First-principles data

HSE06 hybrid DFT gives a pair made of Zr substituting for Al and Ca substituting for Al in wurtzite AlN (P6$_3$mc, No. 186) a (+2/+1) thermodynamic transition level above the valence band edge of 0.14 eV, a (+2/+1) thermodynamic transition level below the conduction band edge of 5.46 eV, a (+1/0) thermodynamic transition level above the valence band edge of 0.63 eV, a (+1/0) thermodynamic transition level below the conduction band edge of 4.96 eV, a (0/−1) thermodynamic transition level above the valence band edge of 5.09 eV and a (0/−1) thermodynamic transition level below the conduction band edge of 0.51 eV. r2SCAN meta-GGA predicts that the (001) surface of Pb3O(OH)2I2 (C2/m) (ending in I over Pb) has a γ$_{surf}$ of 0.14 J/m2. r2SCAN meta-GGA predicts that a CaPdAl(001) slab (Pbcm, No. 57) (top layer a half layer of Al, then CaPd) has a directionally averaged tensile surface stress of 0.8 N/m. HSE06 hybrid DFT predicts that N substituting for S in HgCd$_2$S$_3$ (Cc, No. 9) (4a (0.37, 0.25, 0.63)) has a (+3/+2) thermodynamic transition level above the valence band edge of 0.35 eV and a (+3/+2) thermodynamic transition level below the conduction band edge of 1.17 eV. r2SCAN meta-GGA predicts that the (110) surface of ZrW2 (Fd-3m) (ending in ZrW over W and, on the other side, ending in W over ZrW) has an average surface energy of 3.19 J/m2 and an isotropic part of the mean tensile surface stress of 2.6 N/m. HSE06 hybrid DFT predicts that Ba on Hf's site next to Sc on Hf's site in monoclinic HfO2 (P21/c) (remark: the host may rearrange around Ba_Hf–Sc_Hf(0); the host may rearrange around Ba_Hf(0)) has a complex binding energy for neutral pair from neutral constituents (positive means attraction) of 1.14 eV. r²SCAN+rVV10 with HSE06 band edges predicts that B on Se's site in Tl3BSe3 (P21/m) (site 4f at 0.25 0.58 0.17, in the growth that favours it most) (remark: From another starting structure this defect rearranged the whole cell, so a lower form exists, its energies are upper limits, and its levels may be wrong) has a defect formation energy ΔH$_D$,q (q = +3, E$_F$ = E$_V$) of 3.67 eV, a defect formation energy ΔH$_D$,q (q = +2, E$_F$ = E$_V$) of 3.82 eV, a defect formation energy ΔH$_D$,q (q = +1, E$_F$ = E$_V$) of 3.65 eV, a defect formation energy ΔH$_D$,q (q = -1, E$_F$ = E$_V$) of 5.17 eV, a defect formation energy ΔH$_D$,q (q = -2, E$_F$ = E$_V$) of 6.59 eV and a defect formation energy ΔH$_D$,q (q = -3, E$_F$ = E$_V$) of 8.00 eV. HSE06 hybrid DFT predicts that a BaCaMgSbAs(010) slab (Cmc2$_1$, No. 36) (top layer Ba, then Sb, from the bulk band edges) has an electron affinity (EA) of 2.04 eV.